crystal; system; theory; remark; result
clean Ru(0001) surface; "C atom (bonded to 3 H and C; one of 3 alike) of intact adsorbed (2,4-dimethylpentadienyl)(ethylcyclopentadienyl)ruthenium, surface concentration Γ = 0.99 nm⁻²"; PBEsol ΔSCF on r2SCAN+rVV10 geometries; "not checked against measurements; partly dissociated, with a bond stretched by over 18%"; core-level C 1s binding-energy shift (relative to C bonded to 3 H and C in gaseous Ru(EtCp)(dmpd), 1.51 Å from its heavy neighbour, after adding the adsorbate-free surface's work function) -0.12 eV
bare a-InGaZnO4; C atom (bonded to 2 H and C, and to Ga of the surface) of intact adsorbed (3-dimethylaminopropyl)dimethylindium, surface concentration Γ = 0.86 nm⁻²; PBEsol ΔSCF on r2SCAN+rVV10 geometries; "not checked against measurements; one small patch, and a learned potential made the glass; partly dissociated, with a bond stretched by over 18%; at best metastable, as a reacted form is lower"; core-level C 1s binding-energy shift (relative to C bonded to 2 H, C and In in gaseous InMe2(dmp)) 0.40 eV
hydroxylated monoclinic HfO2(-111), with 2.3 terminal OH and 2.3 bridging OH per nm²; "C atom (bonded to 3 H and Si; one of 3 alike) of intact adsorbed trimethyl(pyrrolidino)silane, coverage 0.76 per nm²"; HSE06 ΔSCF on r2SCAN+rVV10 geometries; not checked against measurements; core-level C 1s binding-energy shift (relative to C bonded to 3 H and Si in gaseous SiMe3(NC4H8)) -0.32 eV
amorphous SiO2 surface at a coverage of 4.1 Si-CH3 groups per nm²; "C atom (in a molecule with no bond to the surface; bonded to 4 C) of intact adsorbed dicobalt hexacarbonyl tert-butylacetylene, surface concentration Γ = 0.69 nm⁻²"; PBEsol ΔSCF on r2SCAN+rVV10 geometries; "not checked against measurements; one small patch, and a learned potential made the glass"; core-level C 1s binding-energy shift (relative to C bonded to 4 C in gaseous CCTBA) -1.00 eV
nitrided 4H-SiC/SiO2 stack with (0001) and (000-1) interfaces; "C atom (bonded to 4 Si at 1.74 to 1.85 Å; 2.2 Å from the defect's centre; 1.8 Å into the 4H-SiC from the interface at the Si face (0001) of 4H-SiC) at a C dangling bond (backed by three Si, a C adatom over a second-layer C) (charge 0; spin moment 1 μB; 0.4 Å into the amorphous SiO2 from the interface at the Si face (0001) of 4H-SiC) in a stack"; HSE06 ΔSCF; "atoms' shifts narrowly missed their lab check; one small model of the interface; the mean of any spin-split line"; C 1s core-level shift relative to the mean binding energy inside defect-free 4H-SiC -1.07 eV
clean Cu(111) surface; "C atom (in CO; bonded to O, and to Cu of the surface) of reacted Cr(CO)6 (split into C5CrO5 (on Cu) and CO (on Cu)), surface concentration Γ = 1.14 nm⁻²"; RPBE ΔSCF on r2SCAN+rVV10 geometries; "not checked against measurements; other products may be lower"; XPS chemical shift of C 1s vs. C bonded to O and Cr in the free Cr(CO)6 molecule, corrected by adding the adsorbate-free surface's work function -2.64 eV
(111)-oriented CoSi2 with a bare surface ending in the atomic planes Si, Co, Si; "C atom (bonded to H, 2 C and Mg; one of 3 alike) of intact adsorbed MgCp2, surface concentration Γ = 0.91 nm⁻²"; r2SCAN ΔSCF on r2SCAN+rVV10 geometries; "not checked against measurements; partly dissociated, with a bond stretched by over 18%"; "core-level C 1s binding-energy shift (relative to C bonded to H, 2 C and Mg in gaseous MgCp2, after adding the adsorbate-free surface's work function) -0.11 eV; initial-state part of the C 1s shift (relative to C bonded to H, 2 C and Mg in gaseous MgCp2, after adding the adsorbate-free surface's work function) 2.08 eV; final-state (screening) part of the C 1s shift (relative to C bonded to H, 2 C and Mg in gaseous MgCp2, after adding the adsorbate-free surface's work function) -2.19 eV"
Mo(110)-(2×1) with 0.5 ML of O in threefold hollow sites; "C atom (in C9H17HfN2; bonded to H, 2 C and Hf; one of 5 alike) of reacted HfCp(NMe2)3 (split into C9H17HfN2 (on Mo and O) and C2H6N (on Mo)), surface concentration Γ = 0.89 nm⁻²"; r2SCAN ΔSCF on r2SCAN+rVV10 geometries; "not checked against measurements; other products may be lower"; "core-level C 1s binding-energy shift (relative to C bonded to H, 2 C and Hf in gaseous HfCp(NMe2)3, after adding the adsorbate-free surface's work function) -0.05 eV; initial-state part of the C 1s shift (relative to C bonded to H, 2 C and Hf in gaseous HfCp(NMe2)3, after adding the adsorbate-free surface's work function) 1.51 eV; final-state (screening) part of the C 1s shift (relative to C bonded to H, 2 C and Hf in gaseous HfCp(NMe2)3, after adding the adsorbate-free surface's work function) -1.56 eV"